Simulation summary

According to ωB97X-D3(BJ), gaseous Si(NMe2)3(OEt)⁺ (doublet, cation of: tris(dimethylamino)(ethoxy)silane) has a shortest Si-N distance (center to ligand) of 1.675 Å, a longest Si-N distance (center to ligand) of 1.769 Å, a Si-O distance of 1.612 Å, a smallest N-Si-N angle of 96 degrees, a largest N-Si-N angle of 112 degrees and a smallest N-Si-O angle of 104 degrees.